DFT results

Heusler Co₂TiSn (Fm-3m), (100) slab, top layer TiSn, then 2 Co
functional: r2SCAN
electron work function: 3.90 eV